First-principles data

Formula & Symmetry & Method & Calculated smallest direct gap [eV] \\
\hline
monoclinic Cd$_4$Mg$_6$TeS$_3$Se$_6$ & #6 & HSE06 & 2.195 \\
GeSnSeTe & P63mc & LC-ωPBE & 5.042 \\